First-principles data

CoPd2Pt6 (space group P-6m2) by r2SCAN → ρ_calc 17.7 g/cm3
Ba3Bi2RuO9 (space group P-3c1) by r2SCAN → ρ_calc 7.58 g/cm3